Computed values

Compound & System & Method & Remark & net Rh growth per cycle at 300 °C [atoms/nm²] & net Rh growth per cycle at 400 °C [atoms/nm²] \\
\hline
thermal atomic layer deposition of Rh on Rh(111) using RhCl3, HI and H2, pulsed in that order & doses: 10 Pa for 2 s then 100 Pa for 10 s then 100 Pa for 10 s, with 5 s purges & a mean-field microkinetic model on rev-vdW-DF2 (worse than guessing on published processes) & this model missed its lab check; by-products leave only because the model's crowding weakens their binding; unlimited, CVD-like growth from an endless supply of gas; growth may be false, as a reactant would probably just condense & 5.3 & 85 \\